Computed values

Within PET-MAD-S 1.6 (machine-learned potential), BaZnGa2Cd (I-4m2) is found to have a compression modulus of 48 GPa. Within PET-OMat-S (machine-learned potential), Y<sub>2</sub>PdMn<sub>3</sub>Al<sub>4</sub> (#115) (remark: doubtful: it relaxed to a cell whose proportions differ from the given one's by over 8%) is found to have a compression modulus of 64 GPa. Within SevenNet-l3i5 (machine-learned potential), Ti<sub>2</sub>TeSe (#187) is found to have a compression modulus of 96 GPa. Within HSE, Mn2Ti2CSi2 (I4/mmm) (remark: doubtful) is found to have a compression modulus of 126 GPa. Within PET-MAD-S 1.6 (machine-learned potential), Cu<sub>9</sub>NTe<sub>3</sub> (#221) is found to have a compression modulus of 89 GPa. Within PET-OMAD-S (machine-learned potential), Cu<sub>7</sub>Cd (#225) is found to have a compression modulus of 138 GPa. Within r²SCAN, HfMgTi2Sb2 (I4mm) is found to have a compression modulus of 92 GPa. Within PET-OMat-S (machine-learned potential), PbCdSn<sub>2</sub>S<sub>4</sub> (#74) is found to have a compression modulus of 55 GPa. Within GGA-PBEsol, SrMnSn3 (Pm-3m) (on the lattice of SrMnGa3) is found to have a compression modulus of 155 GPa. CrCoTe (#63) (at a pressure of 4 GPa) was studied in rVV10, where its compression modulus equals 84 GPa. MgAl<sub>2</sub>GeO<sub>6</sub> (#146) was studied in GGA-PBEsol, where its compression modulus equals 213 GPa. Within PET-OMat-S+D3(BJ) (machine-learned potential), Cs<sub>2</sub>AuCuTe<sub>2</sub> (#12) is found to have a compression modulus of 11 GPa. Mg<sub>3</sub>CdO<sub>4</sub> (#65) was studied in HSE, where its compression modulus equals 159 GPa. Within PET-OMat-S (machine-learned potential), neptunium monophosphide (#221) is found to have a compression modulus of 91 GPa. strontium orthosilicate (#139) was studied in MACE-MPA-0 (machine-learned potential), where its compression modulus equals 129 GPa. Within SevenNet-l3i5 (machine-learned potential), NbPd<sub>7</sub> (#225) (at a pressure of 3 GPa) is found to have a compression modulus of 218 GPa. Ta<sub>2</sub>Cu<sub>2</sub>C (#166) was studied in r²SCAN, where its compression modulus equals 188 GPa. Within r²SCAN, Hg<sub>3</sub>STe<sub>2</sub> (#44) is found to have a compression modulus of 44 GPa. Within MACE-MPA-0 (machine-learned potential), SrAl<sub>6</sub>Zn<sub>4</sub> (#187) is found to have a compression modulus of 61 GPa. Within r²SCAN, CuTaF6 (P42/mcm) is found to have a compression modulus of 54 GPa. AgSmLa2 (I4/mmm, #139) was studied in MACE-MPA-0 (machine-learned potential) (remark: not the ground state), where its compression modulus equals 37 GPa. Within EAM (force field), ZrPt<sub>5</sub>Ag<sub>2</sub> (#139) is found to have a compression modulus of 158 GPa. Within GGA-PBEsol, Cr<sub>7</sub>Sn (#139) (remark: doubtful) is found to have a compression modulus of 178 GPa. Within GGA-PBEsol, Co<sub>3</sub>Al<sub>4</sub> (#139) is found to have a compression modulus of 151 GPa.